crystal & space group & system & method & shortest distance from Zn to the nearest Zn [Å] & shortest distance from Zn to the nearest Ti [Å] & shortest distance from Zn to the nearest Si [Å] & shortest distance from Ti to the nearest Ti [Å] & shortest distance from Ti to the nearest Si [Å] & shortest distance from Si to the nearest Si [Å] \\
\hline
TiSi2 & Fddd & randomly placed Zn atoms on Si sites, 11.9 per 100 lattice sites, or 18% of the Si sites & GGA-PBEsol & 2.59 & 2.57 & 2.51 & 2.93 & 2.47 & 2.46 \\